DFT results

RPBE//rev-vdW-DF2 gives the reaction Si2H6* → 2 SiH3* on Mo(110) precovered with 3.6 Br per nm² (1.12 nm² cell) (remark: the barrier may be far too high, as the path may not begin at the reactant's lowest pose; only an estimate, as no saddle converged) an energy of the activated complex relative to the reactant in the gas phase of -2.12 eV.